DFT-PBEsol predicts that Cd2BeSiO4 (I-42m) has a formation energy of -1.78 eV/atom. r2SCAN+rVV10 predicts that CsLiSn2 (P6_3/mmc) has a density of 4.21 g/cm³, an energy above competing phases of 31 meV/atom and a cohesive energy of 2.71 eV/atom. DFT-r2SCAN gives the (100) surface of Mo2GaB2 (P4/mbm) a work function of 4.17 eV. DFT-r2SCAN predicts that interstitial H in Zn17Zr18N36 (P3m1) has a binding energy of one added H atom of 2.23 eV, a volume that one added H atom takes up of 0.2 Å³ and a change of the cell's net moment with one H atom added of 0.00 μB. DFT-r2SCAN predicts that SrNiGa3 (I4mm) has a formation energy of -0.46 eV/atom. r2SCAN+rVV10 predicts that In2GaAlP4 (I-4) has a bulk modulus of 80 GPa. DFT-HSE06 gives LiSr4B3N6 (Im-3m) a theoretical band gap of 3.21 eV. r2SCAN+rVV10 gives Nb3Mo18Tc4S47 (Cm) (remark: the magnetic order is undecided) a magnetic moment of 0.04 μB/atom. DFT-r2SCAN gives NbPd3 (P63/mmc) a bulk modulus of 214 GPa. DFT-PBEsol gives the (101) surface of BaNi2P4 (Cccm) (spin-unpolarized) a surface energy of 0.78 J/m2. r2SCANh predicts that Cs7CaTe5F23 (P-1) has a theoretical band gap of 2.61 eV. DFT-r2SCAN predicts that a neutral O vacancy in CaMgO2 (Pmmn) has a change of the net moment by a vacancy of 0.00 μB. r2SCAN+D4 gives Ra2PO2N2H (P2_12_12_1) a density of 7.37 g/cm³ and an energy above competing phases of 20 meV/atom. DFT-r2SCAN predicts that the (201) surface of Ti6Ru6OsAl (C2/m) has a surface energy of 3.11 J/m2. revTPSS gives Ti2ZnN (P-3m1) a formation energy of -1.06 eV/atom. DFT-PBEsol gives ZrTa2SnC2 (R3m) a volume of 14.9 Å³/atom.